Computed values

DFT-LDA gives Al2 Cu1 W1 (P4/mmm, tetragonal) a density of states N(E) averaged over approximately E<sub>F</sub> ± 0.2 eV of 0.463 states/eV per atom and a mean Fermi velocity ⟨v<sub>F</sub>⟩ of 6.109 10⁵ m/s.
rVV10 predicts that Ti2Sn3S7Se3 (P3m1) (+0.75% uniaxial strain along [11-20]) has a uniaxial stress (+ tensile, − compressive) of 0.716 GPa.
r²SCAN gives La1 Se1 Si1 Y1 (R3m, rhombohedral) (constrained to the LaYGeSe lattice) (remark: doubtful) a phonon-limited basal-plane resistivity at 300 K of 58.67 μΩ cm, a phonon-induced electrical resistivity in the c direction at 300 K of 73.84 μΩ cm, a λ of 0.126 and a mean free path l<sub>e</sub> of conduction electrons at 300 K of 15.47 nm.
SevenNet-l3i5 (machine-learned potential) predicts that Ir1 K1 Se2 (P-3m1, trigonal) has a C<sub>44</sub> of 18.12 GPa, a ν (Hill average) of 0.317, an isotropic aggregate V<sub>P</sub> of 3.667 km/s, a polycrystalline shear wave velocity of 1.899 km/s and a Debye temperature from elastic constants of 218.6 K.